Simulation summary

PBEsol predicts that Fe3Ni3AlSb (Amm2) (+0.75% biaxial strain parallel to (001)) has a maximum first-shell Al–neighbour separation r_max of 2.619 Å and an out-of-plane strain normal to (001) of -0.609 %.